- RuO(CH2CHCHCH2)* → Ru(CH2CHCHCH2)* + O* on Ru(10-15) precovered with 8.9 O/nm², 1.35 nm² cell: r2SCAN+rVV10//rev-vdW-DF2 (remark: the same calculation in rev-vdW-DF2 missed its lab check on clean surfaces' barriers; the layer rearranges into a higher form than its reference, and a lower one may exist; the search may have missed a lower arrangement of the layer; the clean surface was searched harder than the layer; it binds differently on the clean surface) difference in gas-referenced transition-state energy between the covered and clean surfaces (covered − clean) 3.55 eV
- IrF6* → IrF5* + F* on Ir(111) precovered with 15.5 Zn/nm², 1.03 nm² cell: optB88-vdW//rev-vdW-DF2 (remark: the same calculation in rev-vdW-DF2 missed its lab check on clean surfaces' barriers; it binds differently on the clean surface) difference in gas-referenced transition-state energy between the covered and clean surfaces (covered − clean) -1.34 eV
- reaction MoH2Cp2* → MoH2(Cp)* + (Cp)* on Mo(110) precovered with 10.3 CO per nm², 1.75 nm² cell: rev-vdW-DF2 (remark: this method missed its lab check on clean surfaces' barriers; the saddle has no imaginary mode on a rigid slab) difference in gas-referenced transition-state energy between the covered and clean surfaces (covered − clean) 2.67 eV
- reaction O2* → 2 O* on Rh(211) precovered with 1.7 MeCp per nm², 1.78 nm² cell: optB88-vdW//rev-vdW-DF2 (remark: the same calculation in rev-vdW-DF2 missed its lab check on clean surfaces' barriers; the layer has a lower arrangement that the search missed; counts from the reactant's rearranged layer; the top may be too high, as its layer is in a higher form than the reactant's; the clean surface's value is doubtful; the clean surface's cell may differ in width) difference in gas-referenced transition-state energy between the covered and clean surfaces (covered − clean) -0.22 eV